Simulation summary

Within r2SCAN+rVV10, the etch step H2O2(g) → H2O (near the surface, with no covalent bond to it) + O (on a further Si and a further H), with the surface's Si-H parted (the first reaction of H2O2 near the Si-Si back bond of (*Si)Si(OH)3; once the site has reacted with 2 H2O) on Si(111) with a monolayer of H (one on each outermost Si atom) (cell area 1.15 nm²) is found to have a transition-state shift in the cell's outward dipole moment, referenced to the surface before the step of -0.22 e Å, a Hirshfeld charge at the saddle point on the Si atom taking part in the reaction of 0.42 e and a μ_⊥(products adsorbed) − μ_⊥(initial surface) per cell, positive toward the vacuum of -0.03 e Å.